DFT results

AgCu7F12 [R-3] by r²SCAN+U → principal component of the electric field gradient at the silver site 6.03 ×10²¹ V/m², ηQ(Ag) 0.00
Ba2AgZn2Al [Ibam] by r2SCAN meta-GGA → abs. cross section per particle volume (small sphere in water, 400–700 nm) 25 μm²/μm³, abs. cross section per particle volume (small sphere in water, 700–1350 nm) 5.2 μm²/μm³
C₆H₂Ag₂N₂O₄ [P4₃] by r²SCAN+rVV10 shifted to the HSE06 gap → photon energy at which the direct absorption coefficient reaches 1 μm⁻¹ 2.88 eV, theoretical E_onset − Eg 0.06 eV, photon energy at which the direct absorption coefficient reaches 10 μm⁻¹ 3.56 eV, direct absorption coefficient at 589 nm 0.00 per μm, theoretical maximum power conversion efficiency of a 0.5 μm thick solar cell from direct absorption 5.8 %
Y-Cu-Zn compound Y₂CuZn [P4/mmm] by r2SCAN meta-GGA → free-carrier plasma frequency 4.17 eV, square root of the mean-square Fermi velocity 4.88 ×10⁵ m/s, resistivity–mean free path product (ρλ) 14.3 ×10⁻¹⁶ Ω m², lowest free-carrier plasma energy 3.99 eV, max. plasma freq. 4.50 eV, ρ × λ (best axis) 12.0 ×10⁻¹⁶ Ω m²
Sc₆BiP₄ (scandium bismuth phosphide) [Cmcm] by r2SCAN meta-GGA → electron occupation of the 3p subshell per phosphorus atom 4.1, normalized first moment of the occupied P 3p projected density of states about EF -3.23 eV
Na₂CuNiF₆ (sodium copper nickel fluoride) [P2₁/c] by r²SCAN+U → total magnetic moment per atom 0.0 μB per atom
C₁₅H₁₃Br₃N₂O₃ [P-1] by r²SCAN+rVV10 → electron occupation of the 2p subshell per nitrogen atom 3.3, normalized first moment of the occupied N 2p projected density of states about the VBM -5.69 eV, electron occupation of the 4p subshell per bromine atom 5.0, normalized first moment of the occupied Br 4p projected density of states about the VBM -2.67 eV
Ti₂ZnN (titanium zinc nitride) [Cmcm] by r2SCAN meta-GGA → bare Drude plasma energy 3.08 eV, minimum unscreened ħω_p over polarizations 2.47 eV, lowest volume plasmon energy Ep 15.73 eV, fraction of incident sunlight absorbed by an opaque specimen 45 %, visible light transmission (VLT) through a 10 nm film 23 %, width of the energy range where the principal components of Re ε differ in sign 0.00 eV